DFT results

- amorphous InGaZnO4 of low density (5.53 g/cm³), O atom (bonded to 1 In, 2 Ga and 1 Zn at 1.85 to 2.28 Å), defect-free, quenched sample 3: LAK on r²SCAN geometries (remark: such values missed their lab check; a learned potential made the glass) quadrupole coupling C_Q of ¹⁷O -2.04 MHz